Simulation summary

| Formula | Space group | Theory | Result |
|---|---|---|---|
| rock-salt cadmium selenide | - | GGA-PBEsol | a-axis length 5.628 Å |
| HfAuN | I4/mmm | r²SCAN | a-axis length 3.861 Å; cell length c 12.93 Å; D_calc 13.42 g/cm³; nearest-neighbor distance averaged over all atoms 2.320 Å; minimum interatomic distance 2.115 Å |